Calculated properties

formula; space group; case; theory; remark; substitution energy [eV]
Mg₂Pt; #140; magnesium-site aluminum (Al_Mg), site fraction 1/16; DFT (PBEsol); -; -0.16
Al₂SbZr₅; #69; antimony-site bismuth (Bi_Sb), site fraction 1/4; DFT (PBEsol); -; 0.85
Cd8S3Se5; P3m1; Sb substituting for Se (site 2 of 5), 1 in 15; DFT (PBEsol); -; 2.25
ramsdellite titanium(IV) oxide; #62; titanium-site selenium (Se_Ti), site fraction 1/8; r2SCAN meta-GGA; -; 8.45
Mg2Cd3Se5; I-4m2; I substituting for Se (site 1 of 3), 1 in 25; mBEEF; doubtful: it includes the strain energy of another functional's geometry; 1.45
Ag₆Al₆Ca; #12; silver-site indium (In_Ag) (site 3 of 3), site fraction 1/12; r2SCAN meta-GGA; doubtful; 0.69
Hf₄N₂Si; #63; silicon-site aluminum (Al_Si), site fraction 1/4; MACE-MPA-0 (machine-learned potential); -; 1.02
BaZnP2O7; P-1; Rb substituting for Ba, 1 in 4; DFT (PBEsol); -; 5.30
Au4In5Sn3; Cm; Ga substituting for In (site 3 of 5), 1 in 15; r²SCAN+SOC; doubtful: it includes the strain energy of another functional's geometry; 0.23
ordered W₀.₅Mo₀.₅S₀.₅Te₁.₅; #8; tellurium-site antimony (Sb_Te) (site 1 of 3), site fraction 1/12; rVV10; doubtful: it relaxed to a cell whose proportions differ from the given one's by over 8%; 1.01
BiSbSc₂; #57; bismuth-site selenium (Se_Bi), site fraction 1/8; DFT (PBEsol); -; -1.73
ordered AlP₀.₂₅As₀.₅Sb₀.₂₅; #38; arsenic-site nitrogen (N_As), site fraction 1/12; PET-OMAD-S (machine-learned potential); -; -0.38